When Rh2CoTe4 (space group Fd-3m) is calculated with DFT-PBE, the density is 8.00 g/cm³, the energy above competing phases is 73 meV/atom, the cohesive energy is 4.02 eV/atom and the states at Fermi level is 0.61 per eV per atom.

When LiRuP3 (space group P63/mmc) is calculated with DFT-r2SCAN, the density is 4.27 g/cm³, the energy above competing phases is 283 meV/atom and the cohesive energy is 4.00 eV/atom.